compound & system & functional & remark & mean energy of the second-lowest minority-spin V d level in the conduction band (above the valence band edge) [eV] & bottom of the second-lowest minority-spin V d level in the conduction band (above the valence band edge) [eV] & top of the second-lowest minority-spin V d level in the conduction band (above the valence band edge) [eV] & filling of the second-lowest minority-spin V d level in the conduction band [%] & share on V of the second-lowest minority-spin V d level in the conduction band [%] \\
\hline
SnO2:V (P42/mnm, 4.17% of the Sn sublattice, [V] = 1.1×10²¹ cm⁻³) & non-SOC calculation, ordered array of neutral impurities, host at its undoped r2SCAN lattice constants & r2SCAN meta-GGA & not checked against measurements & 3.71 & 3.52 & 4.03 & 0.0 & 71 \\